Ca2Os3B5 (C2) | DFT-r2SCAN | reflectivity (450 nm) 38 % | reflectivity (550 nm) 37 % | reflectivity (633 nm) 37 % | reflectivity (650 nm) 36 %
Zr5Ru4Au (P4/mmm) | DFT-r2SCAN | reflectivity (450 nm) 46 % | reflectivity (550 nm) 50 % | reflectivity (633 nm) 53 % | reflectivity (650 nm) 53 %